r2SCAN predicts that rhombohedral Cd₃ZnS₃Te (#160) (remark: doubtful: it includes the strain energy of another functional's geometry) has a formation energy of -0.72 eV atom⁻¹.
r2SCAN gives a neutral Ba vacancy in BaCuSnSb (P21/m) (32-atom cell, from the pure elements) an energy of formation of 3.52 eV.
r2SCAN gives a neutral Br vacancy (site 2 of 2) in AgMnBr3 (C2/m) (30-atom cell) a cell spin magnetic moment of 29 μ_B and a largest on-site spin moment of 4.492 μ_B.
PBEsol predicts that substitutional Au on the Ag site (Au_Ag) in tetragonal La₂AgCu₃Al₄ (#115) (1 in 4) has a mean density of states in a window of roughly ±0.4 eV centred on EF of 0.651 states/eV per atom.
HSE06 gives Bi substituting for Sn (site 4 of 5) in Sn7Ge2Si7 (P2) (1 in 14) a substitution energy of 1.24 eV.
PBEsol gives hexagonal Mg₃Pd₂Ag₃ (#189) a mean density of states in a window of roughly ±0.2 eV centred on EF of 0.329 states/eV per atom, a Hill shear modulus of 32.99 GPa, a polycrystalline Young's modulus (Hill) of 88.19 GPa, a stiffness matrix element C11 of 145.7 GPa, a stiffness matrix element C12 of 83.11 GPa and a stiffness matrix element C13 of 67.19 GPa.
r2SCAN+rVV10 predicts that Ga substituting for Zn in SrMgZn2F8 (Cmmm) (1 in 8) (remark: doubtful: a missing or small moment may come from starting with too little spin, or none) has a calculated widest band gap in the vicinity of the Fermi level of 4.868 eV and a calculated highest occupied to lowest unoccupied eigenvalue gap of 0.000 eV.
r2SCAN+rVV10 predicts that SrZrSbAsO8 (Cm) has a formation energy of -2.33 eV atom⁻¹.
SevenNet-0 (machine-learned potential) predicts that CaMg2InO (P4/mmm) (remark: doubtful: the cell and its end members may not have kept one structure) has a formation energy referenced to the Pm3̄m phases of Ca₃InO and Mg₃InO of 38.38 meV atom⁻¹.
LDA gives cubic FeSeS (#198) (remark: doubtful: it includes the strain energy of another functional's geometry) a formation energy of -0.64 eV atom⁻¹.
HISS gives IrGe4 (P3121) a mean density of states in a window of roughly ±0.4 eV centred on EF of 0.162 states/eV per atom.
r2SCAN gives tetragonal SnGeC₄Si₂ (#82) a Hill shear modulus of 156.8 GPa, a polycrystalline Young's modulus (Hill) of 369.9 GPa, a stiffness matrix element C11 of 338.5 GPa, a stiffness matrix element C12 of 117.4 GPa, a stiffness matrix element C13 of 121.1 GPa and a stiffness matrix element C33 of 332.3 GPa.
vdW-DF3-opt1 gives tetragonal Ag₂AuNTe₄ (#113) a formation energy of 0.38 eV atom⁻¹.
r2SCAN gives the cubic Cu₃Sn (111) surface (#221) (6.6 Å film) a surface energy of 0.81 J m⁻².
LDA gives a free-standing 2D crystal of monoclinic Ta₂W₂S₇Se (#8) (2 layers) (remark: doubtful) an electron affinity χ of 5.94 eV.
PBEsol predicts that substitutional Li on the Si site (Li_Si) in hexagonal Hf₅Si₃ (#193) (1 in 12) has a mean density of states in a window of roughly ±0.4 eV centred on EF of 0.540 states/eV per atom.